Computed values

HSE06 gives lautite (CuAsS) a computed bandgap of 0.58 eV.
r2SCAN predicts that D0a NbPt3 has a net spin moment of 0.00 μ_B/atom.
r2SCAN+rVV10 gives SrZrP2 (space group R-3m) a width of the photon-energy range with indefinite permittivity of 0.00 eV, a C* of 20, a L* of 69, a colour coordinate a* of -1, a CIELAB b* of 20 and a lowest plasma energy Ep over electric-field directions of 1.61 eV.
HSE06 gives calcite-type aluminium orthoborate a computed minimum vertical gap between the valence and conduction bands of 8.06 eV.
DD-r2SCANH with spin-orbit coupling gives β-Mg3As2 (space group P-3m1) an Eg^dir − Eg (DD-r2SCANH) of 0.25 eV.
r2SCAN+D4 predicts that CuAlBr2Cl2 (space group C2) has a volume per atom of 26.3 Å3/atom.
r2SCAN gives Lu3Si5 (space group P-62m) a formation energy of -0.63 eV/atom.
r2SCAN predicts that KPt2Si2 (space group I4/mmm) has a formation energy of -0.54 eV/atom.
r2SCAN predicts that sulvanite Cu3NbS4 (space group P-43m) has a formation energy of -0.71 eV/atom.
r2SCAN gives YSbSe (space group P4/nmm) a ρ_calc of 6.31 g/cc, an E_compound − E_competing phases of -1 meV atom⁻¹, an E_coh per atom of 4.60 eV/atom and a Fermi-level density of states of 0.08 per eV per atom.
r2SCAN+rVV10, from the Fermi surface predicts that CsPd2Bi4 (space group P4/mmm) has an average plasma frequency ωp of 4.26 eV.
r2SCAN+rVV10 gives Hf2Rh (space group I4/mcm) a ρ_calc of 13.28 g/cc, an E_compound − E_competing phases of 58 meV atom⁻¹, an E_coh per atom of 7.02 eV/atom and a Fermi-level density of states of 1.12 per eV per atom.
As measured, BeF2 (amorphous) has a density of 1.986 g/cm³ (298 K). As measured, BeF2 (phase not stated) has a cohesive energy of 5.195 eV per atom (experimental atomization energy per formula unit). r2SCAN gives alpha-quartz-type beryllium difluoride a ρ_calc of 2.40 g/cc, an E_compound − E_competing phases of -2039 meV atom⁻¹ and an E_coh per atom of 5.36 eV/atom.
r2SCAN gives PdBe3 (space group Pm-3m) a net spin moment of 0.00 μ_B/atom.
Experimentally, ZrO2 (phase not stated) has a formation enthalpy of -1100.6 kJ/mol, or -3.8023 eV/atom (298 K). vdW-DF3-opt2 predicts that zirconium(IV) oxide (ZrO2) (space group P42/nmc) has a formation energy of -3.65 eV/atom.
r2SCAN, of the electrons alone, at long wavelengths predicts that lithium magnesium nitride (LiMgN) (space group P4/nmm) has a RI of 2.246 and a n_max − n_min of 0.293.
r2SCAN+rVV10 predicts that NbWO2Cl4 (space group P-1) has a current spin polarization P (majority minus minority) of 0.0 %, an rms group velocity of electrons at the Fermi energy of 5.72 10⁵ m/s, a smallest principal value of the plasma frequency tensor of 0.05 eV, a bulk resistivity times mean free path, ρ0λ of 38.4 10⁻¹⁶ Ω m², a (ρλ)_min (best transport axis) of 14.3 10⁻¹⁶ Ω m² and a largest principal plasma frequency of 4.67 eV.
r2SCAN gives BiTaOF6 (space group P21) an E_compound − E_competing phases of 25 meV atom⁻¹ and an E_coh per atom of 5.07 eV/atom.
r2SCAN+rVV10, from the optical spectrum predicts that Mg2PdIn2 (space group P4/mmm) has an intraband plasma frequency of 6.43 eV.
r2SCAN, averaged at 300 K predicts that ordered Ba0.5Sr0.5S (space group R-3m) has an avg. mh* of 0.99 m0.
r2SCAN+rVV10 predicts that cesium nonachlorodibismuthate (Cs3Bi2Cl9) (space group P-3m1) (remark: without LO-TO splitting) has a maximum zone-center phonon frequency (no LO-TO splitting) of 291 cm-1.
r2SCAN gives K2Na(SCN)3 (space group R3c) an electronic dielectric constant of 2.49, a lowest optical phonon frequency at Γ of 17 cm-1, a top of the phonon spectrum at Γ with the LO–TO correction applied of 2144 cm-1 and a mean polar phonon frequency of 34 cm-1.
r2SCAN gives LiRhF4 (space group I41md) a computed bandgap of 1.89 eV.
In the lab, UO2(SO4) (phase not stated) shows a density of 5.24 g/cm³. r2SCAN predicts that uranyl sulphate (UO2(SO4)) (space group I-43d) has a ρ_calc of 4.95 g/cc, an E_compound − E_competing phases of 63 meV atom⁻¹ and an E_coh per atom of 5.49 eV/atom.